Simulation summary

crystal & space group & functional & volume [Å³/atom] \\
\hline
AgBr2 & P-1 & r²SCAN+rVV10 & 27 \\
Hf1 O6 Si2 & C2/c, no. 15 & HSE06 hybrid DFT & 13 \\
Pb1 Se8 Si2 Y2 & Cc, no. 9 & r²SCAN+rVV10 & 26 \\
Nd2CoPtO6 & P21/c & r²SCAN+U & 12 \\
B1 C1 Li1 & P63/mmc, no. 194 & HSE06 hybrid DFT & 8 \\
ordered Mg0.5Zn0.5Te0.5Se0.5 & Pca21, no. 29 & r2SCAN meta-GGA & 28 \\
Ca5Sb2Te2 & Cmce & HSE06 hybrid DFT & 32 \\
Ag1 Sb1 Te1 & C2/m, no. 12 & r²SCAN+rVV10 & 28 \\